Calculated properties

compound & system & method & remark & In 3d5/2 binding energy (referenced to the vacuum level of the adsorbate-free surface, calibrated to one measured line) [eV] \\
\hline
amorphous InGaZnO4 with 6.9 OH per nm² & In atom (in C5H8InO3; bonded to 3 O, and to 3 O of the surface) of the adsorbed product of the step O-In(acac)2* + H2O → O-In(OH)(acac)* + Hacac (earlier: In(acac)3 binds at O-H and loses acac as Hacac), coverage 0.86 per nm² & r²SCAN ΔSCF on r²SCAN+rVV10 geometries & its lab check passed, but had no case like this; one small patch, and a learned potential made the glass; the surface is metastable, as it has a lower form; its calibration, in a metal, may not carry over; the product may have lower forms & 449.19 \\
pristine InP(110) & surface In atom (bonded to 3 P, and to Cl of the adsorbate; 0.3 Å below the adsorbate-free surface's top heavy atom) beside the adsorbed product of the step TiCl4 → TiCl3* + Cl*, coverage 0.68 × 10¹⁴ cm⁻² & HSE06 ΔSCF on r²SCAN+rVV10 geometries & its lab check passed, but had no case like this; its calibration, in a metal, may not carry over; the product may have lower forms & 449.27 \\